Formula, Space group, Theory, Result
La5P4O, I4, r2SCAN+rVV10, real permittivity ε′ at 633 nm 8.2; imaginary part of the dielectric function at 633 nm 6.7
Cs3TaCl7, P4/mbm, r2SCAN+rVV10, magnetisation μ_0M 0.033 T